Compound; Space group; Case; Theory; Remark; Result
InGaAl3P5; R3m; +1.2% biaxial strain in the (0001) plane; PET-MAD-S 1.6 (machine-learned potential); -; "strain energy Es 3.225 meV/atom; mean in-plane stress σ∥ (positive = tensile) 1.963 GPa"
BeCd2Se2Te; P3m1, trigonal; -; r²SCAN; without LO-TO splitting; highest phonon wavenumber at q = 0 (without LO–TO splitting) 506 cm^-1
delafossite LaCuO2; R-3m, rhombohedral; biaxially strained by -0.8% in the (10-10) plane; r²SCAN; -; "strain energy Es 1.414 meV/atom; mean in-plane stress σ∥ (positive = tensile) -1.578 GPa"
MgIn; C2/m; -; vdW-DF-cx; -; formation energy per atom -0.1 eV/atom
Mg2HgZnS4; P3m1, trigonal; -; r²SCAN; -; calculated E_gap 1.6 eV
CoAlGe; I-4m2, tetragonal; -; MACE-MPA-0 (machine-learned potential); -; cell volume per atom 15 A^3/atom
Sr2TaNO3; Immm, orthorhombic; at 2 gigapascals; PBEsol; -; reciprocal of the direction-averaged inverse hole effective mass 0.333 m0
HfZrAg8; C2/m, monoclinic; -; HSE06; -; calculated E_gap 0.0 eV